AuPt₅ in P4/mmm, No. 123, (001) biaxial strain, ε = -2.4% / DFT-r2SCAN / unit-cell parameter a 2.726 angstrom / c 12.47 angstrom / density 21.01 g/cm3 / nearest-neighbor distance averaged over all atoms 2.726 angstrom / shortest center-to-vertex distance in the Pt coordination polyhedron 2.726 angstrom / maximum first-shell bond length around platinum 2.907 angstrom
ScZr4In in Cmmm / DFT-PBEsol / unit-cell parameter a 4.372 angstrom / b-axis lattice constant 14.12 angstrom / c 4.280 angstrom / density 6.596 g/cm3 / nearest-neighbor distance averaged over all atoms 3.059 angstrom